DFT results

When cubic PbCa3 in Pm-3m, No. 221 is calculated with PBE, the atomic volume is 32.8 Å³/atom.
We ran PBE on cubic BiZnPd2 in Fm-3m, No. 225 and found that its min. optical phonon freq. at Γ (imag. as negative) is 73.86 cm⁻¹.